Within r2SCAN+rVV10, a chromium atom occupying a ruthenium lattice site (Cr_Ru) in B20 RuGe (1/16 substitution) (remark: doubtful: the moment doesn't fit the electron count, so bands are partly filled on this k-mesh) is found to have a cell spin magnetic moment of 2.74 Bohr magnetons and a maximum local spin moment of 2.978 Bohr magnetons. V substituting for Te in Li2MnTeO6 in R3 (1 in 4) was studied in DFT-HSE06, where its cell spin magnetic moment equals 11 Bohr magnetons and its maximum local spin moment equals 2.745 Bohr magnetons. A rhodium atom occupying a gallium lattice site (Rh_Ga) in GaSb-I (1/16 substitution) was studied in DFT (LDA) (remark: doubtful: the moment doesn't fit the electron count, so bands are partly filled on this k-mesh), where its cell spin magnetic moment equals 0.654 Bohr magnetons and its maximum local spin moment equals 0.222 Bohr magnetons. Mo substituting for Zr in SrZrO3 in Pnma (12.5% Mo) was studied in DFT-PBEsol, where its cell spin magnetic moment equals 2 Bohr magnetons. A rhenium atom occupying a magnesium lattice site (Re_Mg) in B8 MgTe (1/18 substitution) was studied in r2SCAN+rVV10, where its cell spin magnetic moment equals 1 Bohr magnetons and its maximum local spin moment equals 0.920 Bohr magnetons. Ge substituting for N in SrNbNO2 in Ima2 (1 in 6) was studied in DFT-PBEsol (remark: doubtful), where its cell spin magnetic moment equals 0.500 Bohr magnetons and its maximum local spin moment equals 0.114 Bohr magnetons. Within DFT-PBEsol, a chromium atom occupying a silicon lattice site (Cr_Si) in stishovite (SiO2) (1/16 substitution) is found to have a cell spin magnetic moment of 2 Bohr magnetons and a maximum local spin moment of 1.705 Bohr magnetons. Ta substituting for Co in D019 MoCo3 in P63/mmc (1 in 18) was studied in DFT-r2SCAN (remark: doubtful), where its cell spin magnetic moment equals 11.7 Bohr magnetons. Within DFT (LDA), Cd substituting for B in Ba2MgB2O6 in R-3m (1 in 8) is found to have a cell spin magnetic moment of 1 Bohr magnetons and a maximum local spin moment of 0.181 Bohr magnetons. Sr substituting for Ba in BaPdNiO4 in Imma (1 in 4) was studied in DFT-r2SCAN, where its cell spin magnetic moment equals 8 Bohr magnetons and its maximum local spin moment equals 1.641 Bohr magnetons. A scandium atom occupying a barium lattice site (Sc_Ba) in triclinic Ba2 La1 O6 Ru1 in P-1 (1/6 substitution) was studied in TM (remark: not the ground state), where its cell spin magnetic moment equals 8 Bohr magnetons and its maximum local spin moment equals 1.872 Bohr magnetons. Within DFT-PBEsol, an oxygen atom occupying a fluorine lattice site (O_F) in cubic F1 H3 K4 in Pm-3m (1/4 substitution) is found to have a cell spin magnetic moment of 1 Bohr magnetons and a maximum local spin moment of 0.341 Bohr magnetons.